Computed values

DFT (LDA) gives ScInN2 [#166] a formation energy of -1.17 eV/atom.